Calculated properties

When the reaction Mn* + 2 Cl* + 2 pyridine(g) → Mn vacancy + MnCl2(py)2(g) (py = pyridine) at a top Mn atom (originally bonded to 5 Cl) on MnCl2 (10-14) (A = 1.58 nm² per surface cell) is calculated with RPBE//r²SCAN+rVV10 (remark: not checked against measurements), the ΔE_rxn per atom removed (overall reaction) is -0.40 eV.

We ran HSE06-D3(BJ)//r²SCAN+rVV10 on the reaction Hf* + 4 F* + 2 CH4(g) → Hf vacancy + HfF2(CH3)2(g) + 2 HF(g) at a top Hf atom (originally bonded to 5 F and 1 O) on a-HfO2 with an areal fluorine density of 6.7×10¹⁴ cm⁻² (A = 1.19 nm² per surface cell) (remark: r2SCAN+rVV10 missed its lab check on which materials etch; one patch of a glass that a learned potential made; the surface is metastable, as it has a lower form) and found that its ΔE_rxn per atom removed (overall reaction) is 8.43 eV.

When the reaction Zr* + 4 F* + 2 PMe3(g) → Zr vacancy + ZrF4(PMe3)2(g) at a top Zr atom (originally bonded to 6 F) on β-ZrF4(-111) surface (A = 1.80 nm² per surface cell) is calculated with RPBE//r²SCAN+rVV10 (remark: not checked against measurements), the ΔE_rxn per atom removed (overall reaction) is -0.13 eV.

We ran ωB97M-V//r²SCAN+rVV10 on the reaction Al* + 3 F* + 3 CH4(g) → Al vacancy + Al(CH3)3(g) + 3 HF(g) at a top Al atom (originally bonded to 5 F) on amorphous AlF3 (1.39 nm² cell) (remark: r2SCAN+rVV10 missed its lab check on which materials etch; one site of one small amorphous model) and found that its ΔE_rxn per atom removed (overall reaction) is 9.98 eV.

When the reaction Ga* + 3 F* + Sn(acac)2(g) → Ga vacancy + GaF2(acac)(g) + SnF(acac)(g) at a top Ga atom (originally bonded to 5 F) on amorphous GaF3 (a-GaF3) (A = 1.39 nm² per surface cell) is calculated with rev-vdW-DF2//r²SCAN+rVV10 (remark: r2SCAN+rVV10 missed its lab check on which materials etch; one site of one small amorphous model), the ΔE_rxn per atom removed (overall reaction) is 1.28 eV.

When the reaction Al* + 3 F* + Zn(C2H5)2(g) → Al vacancy + AlF2(C2H5)(g) + ZnF(C2H5)(g) at a top Al atom (originally bonded to 2 O and 2 F) on a-Al2O3 with an areal fluorine density of 7.2×10¹⁴ cm⁻² (A = 1.11 nm² per surface cell) is calculated with HSE06-D3(BJ)//r²SCAN+rVV10 (remark: r2SCAN+rVV10 missed its lab check on which materials etch; one patch of a glass that a learned potential made; the surface is metastable, as it has a lower form), the ΔE_rxn per atom removed (overall reaction) is 3.73 eV.

When the reaction La* + 3 F* + 2 CH4(g) → La vacancy + LaF(CH3)2(g) + 2 HF(g) at a top La atom (originally bonded to 9 F) on LaF3 (0001) (A = 1.33 nm² per surface cell) is calculated with rev-vdW-DF2//r²SCAN+rVV10 (remark: r2SCAN+rVV10 missed its lab check on which materials etch), the ΔE_rxn per atom removed (overall reaction) is 10.97 eV.

When the reaction Ir* + 2 HCl(g) + CO(g) → IrCl2(CO)(g) + H2(g) at the added Ir atom (originally bonded to 3 Ir) on Ir(111) surface with an adatom (A = 1.59 nm² per surface cell) is calculated with rev-vdW-DF2//r²SCAN+rVV10 (remark: not checked against measurements; its electronic state is in doubt), the ΔE_rxn per atom removed (overall reaction) is -0.76 eV.

When the reaction Hf* + 4 F* + 4 SiCl4(g) → Hf vacancy + HfCl4(g) + 4 SiFCl3(g) at a top Hf atom (originally bonded to 6 F) on HfF4 (100) (A = 1.52 nm² per surface cell) is calculated with HSE06-D3(BJ)//r²SCAN+rVV10 (remark: r2SCAN+rVV10 missed its lab check on which materials etch), the ΔE_rxn per atom removed (overall reaction) is 1.98 eV.

When the reaction Sc* + 3 F* + PMe3(g) → Sc vacancy + ScF3(PMe3)(g) at a top Sc atom (originally bonded to 5 F) on ScF3(100) at its fivefold site (1.62 nm² cell) is calculated with RPBE//r²SCAN+rVV10 (remark: not checked against measurements; the vacancy's form may be peculiar to r2SCAN+rVV10), the ΔE_rxn per atom removed (overall reaction) is 3.57 eV.

When the etch reaction ZnO(s) + 2 HCl(g) + PEt3(g) → ZnCl2(PEt3)(g) + H2O(g) of bulk ZnO (space group P63mc) is calculated with ωB97M-V//r²SCAN+rVV10 (remark: only r2SCAN+rVV10 has a lab check's verdict), the ΔE_rxn per atom removed (overall reaction) is -1.13 eV.

When the reaction Hf* + 4 F* + pyridine(g) → Hf vacancy + HfF4(py)(g) (py = pyridine) at a top Hf atom (originally bonded to 6 F) on amorphous HfF4 (a-HfF4) (A = 1.39 nm² per surface cell) is calculated with rev-vdW-DF2//r²SCAN+rVV10 (remark: not checked against measurements; one site of one small amorphous model), the ΔE_rxn per atom removed (overall reaction) is 1.17 eV.

When the etch reaction ZnF2(s) + HI(g) → ZnFI(g) + HF(g) of bulk crystalline ZnF2 (space group P42/mnm) is calculated with RPBE//r²SCAN+rVV10 (remark: only r2SCAN+rVV10 has a lab check's verdict), the ΔE_rxn per atom removed (overall reaction) is 0.38 eV.

We ran ωB97M-V//r²SCAN+rVV10 on the etch reaction NiCl2(s) + DME(g) → NiCl2(DME)(g) (DME = 1,2-dimethoxyethane) of bulk crystalline NiCl2 (space group R-3m) (remark: only r2SCAN+rVV10 has a lab check's verdict) and found that its ΔE_rxn per atom removed (overall reaction) is 1.09 eV.

We ran ωB97M-V//r²SCAN+rVV10 on the etch reaction 1/2 In2O3(s) + 3 HCl(g) + 2 NH3(g) → InCl3(NH3)2(g) + 1.5 H2O(g) of bulk crystalline In2O3 (space group Ia-3) (remark: only r2SCAN+rVV10 has a lab check's verdict) and found that its ΔE_rxn per atom removed (overall reaction) is -2.41 eV.

We ran RPBE//r²SCAN+rVV10 on the reaction Zr* + 4 F* + 2 HCl(g) → Zr vacancy + ZrF2Cl2(g) + 2 HF(g) at a top Zr atom (originally bonded to already come out onto the surface, 6.4 Å from its site, and has 6 F) on fluorinated monoclinic ZrO2(-111), with 18.0 F per nm² (in a rebuilt form of the surface, 1.33 nm² cell) (remark: r2SCAN+rVV10 missed its lab check on which materials etch; the surface has many rebuilt forms, and lower ones may exist; the surface is metastable, as it has a lower form) and found that its ΔE_rxn per atom removed (overall reaction) is 1.38 eV.